formula & space group & functional & result \\
\hline
KC$_2$N$_2$Br & C2/m & r²SCAN & volume per atom 23.6 Å3/atom \\
CdZn$_2$SeTe$_2$ & I$\bar{4}$m2 & r²SCAN & E$_{form}$ -0.61 eV atom⁻¹ \\